Calculated properties

Ti2Ni2GeSi3 (Pm) (+1% uniaxial strain along [100]) was studied in MACE-MPA-0 (machine-learned potential), where its energy relative to the unstrained cell equals 0.532 meV/atom and its uniaxial stress, positive in tension equals 1.226 GPa.
Within DFT-PBEsol, PbSnO₃ (I4/m, No. 87) (-3% biaxial strain in the (001) plane, other dimensions held) is found to have a mean distance to the nearest neighbour of 2.029 Å, a shortest distance from Sn to its first shell of neighbours of 1.950 Å and a longest distance from Sn to its first shell of neighbours of 2.214 Å.